WC gives tetragonal GaCuNi2 (space group P4/mmm) (remark: doubtful) a mean carrier speed at the Fermi energy of 3.838 10⁵ m/s. DFT (LDA) predicts that Re3Ga (space group Fm-3m) (on the lattice of Mn3Ga) (remark: doubtful) has a mean carrier speed at the Fermi energy of 4.329 10⁵ m/s. r²SCAN+SOC gives hexagonal Au2SbTe (space group P-6m2) (at the lattice parameters of Cu2SbTe) (remark: doubtful) a mean carrier speed at the Fermi energy of 10.46 10⁵ m/s. DFT (LDA) predicts that tetragonal GaAgAu2 (space group I4/mmm) (at the lattice parameters of Pt2AgGa) (remark: doubtful) has a mean carrier speed at the Fermi energy of 11.43 10⁵ m/s. DFT-PBEsol predicts that orthorhombic CuNiRuNb (space group Pmmm) has a mean carrier speed at the Fermi energy of 3.742 10⁵ m/s, a VRH shear modulus G of 105.7 GPa, a Hill Young's modulus EH of 275.7 GPa, a polycrystalline Poisson's ratio ν (Hill average) of 0.304, a polycrystalline longitudinal sound velocity of 6.104 km s⁻¹ and a shear sound speed (polycrystalline) of 3.236 km s⁻¹. DFT-r2SCAN gives L12 Pd3Pt (space group Pm-3m) ((001) in-plane biaxial strain of -3%, no out-of-plane cell relaxation) (remark: doubtful) a mean carrier speed at the Fermi energy of 2.814 10⁵ m/s. rVV10 predicts that tetragonal AgSb (space group I4_1/amd) (remark: doubtful) has a mean carrier speed at the Fermi energy of 8.272 10⁵ m/s. vdW-DF gives tetragonal CuScLa2 (space group P4mm) a mean carrier speed at the Fermi energy of 2.509 10⁵ m/s. DFT-PBEsol gives rhombohedral BiEr2Te (space group R-3m) a mean carrier speed at the Fermi energy of 0.316 10⁵ m/s, a spin polarization near EF of -97.25 % and a maximum local spin moment of 2.475 μB. DFT-r2SCAN predicts that Ca2NiPd (space group Fm-3m) (on the lattice of Ca2PtPd) (remark: doubtful) has a mean carrier speed at the Fermi energy of 4.412 10⁵ m/s and a maximum local spin moment of 0.000 μB. BEEF-vdW gives hexagonal RhNiY (space group P-6m2) a mean carrier speed at the Fermi energy of 1.815 10⁵ m/s, a VRH shear modulus G of 40.18 GPa, a Hill Young's modulus EH of 107.4 GPa, a C11 of 199.4 GPa, a C12 of 126.7 GPa and a C13 of 65.56 GPa. MS2 gives MgPd2Al (space group Fm-3m) (remark: doubtful) a mean carrier speed at the Fermi energy of 9.020 10⁵ m/s. r²SCAN+rVV10 gives SnTe2 (space group P-3m1) (remark: doubtful) a mean carrier speed at the Fermi energy of 7.028 10⁵ m/s. DFT-PBEsol predicts that tetragonal ScIn (space group P4/mmm) (remark: doubtful) has a mean carrier speed at the Fermi energy of 2.911 10⁵ m/s. DFT-HSE06 predicts that AuSnSb (space group F-43m) has a mean carrier speed at the Fermi energy of 6.930 10⁵ m/s. DFT (LDA) gives tetragonal Pt2PdFe (space group P4/mmm) (remark: doubtful) a mean carrier speed at the Fermi energy of 2.565 10⁵ m/s and a spin polarization near EF of -47.80 %. DFT-HSE06 gives tetragonal AuCaSr2 (space group P4mm) (remark: doubtful) a mean carrier speed at the Fermi energy of 3.392 10⁵ m/s. DFT-PBEsol predicts that hexagonal AgCuSr (space group P-6m2) (remark: doubtful) has a mean carrier speed at the Fermi energy of 6.708 10⁵ m/s. LDA (VWN) gives W2RuCu (space group Cmmm) (on the lattice of W2RuPt) (remark: doubtful) a mean carrier speed at the Fermi energy of 4.518 10⁵ m/s. DFT-PBEsol predicts that cubic RuMoV2 (space group Fm-3m) (remark: doubtful) has a mean carrier speed at the Fermi energy of 3.175 10⁵ m/s. GAM predicts that 4H-Au (space group P6_3/mmc) (starting from the P63/mmc structure) (remark: doubtful) has a mean carrier speed at the Fermi energy of 13.63 10⁵ m/s and a ΔE vs. FCC of 2.59 meV/atom. vdW-DF2 gives MoAl (space group Fd-3m) (remark: doubtful) a mean carrier speed at the Fermi energy of 4.662 10⁵ m/s. DFT-HSE06 predicts that tetragonal PtCu2Ag (space group I-4m2) (remark: doubtful) has a mean carrier speed at the Fermi energy of 10.12 10⁵ m/s. WC gives tetragonal CuLa2Ca (space group P4/mmm) (remark: doubtful) a mean carrier speed at the Fermi energy of 2.301 10⁵ m/s. AM05 predicts that alpha-Co (space group P6_3/mmc) (remark: doubtful) has a mean carrier speed at the Fermi energy of 3.531 10⁵ m/s. DFT-r2SCAN gives monoclinic ZnAgCd2 (space group Pm) (remark: doubtful) a mean carrier speed at the Fermi energy of 11.59 10⁵ m/s. DFT-PBEsol predicts that L12 Pt3Cr (ε_biax = -0.75% in the (001) plane) (remark: doubtful) has a mean carrier speed at the Fermi energy of 3.002 10⁵ m/s. optB88-vdW gives orthorhombic GaY (space group Cmcm) (remark: doubtful) a mean carrier speed at the Fermi energy of 2.656 10⁵ m/s. DFT-r2SCAN predicts that AuPd2Zn (space group P4/mmm) (remark: doubtful) has a mean carrier speed at the Fermi energy of 6.133 10⁵ m/s. BEEF-vdW predicts that trigonal Ti2N (space group P-3m1) (at the lattice parameters of Hf2N) has a mean carrier speed at the Fermi energy of 1.880 10⁵ m/s. DFT-PBEsol predicts that cubic GaPdHf2 (space group Fm-3m) (remark: doubtful) has a mean carrier speed at the Fermi energy of 2.192 10⁵ m/s. BEEF-vdW predicts that ZrCdGa2 (space group P4/mmm) (remark: doubtful) has a mean carrier speed at the Fermi energy of 7.255 10⁵ m/s.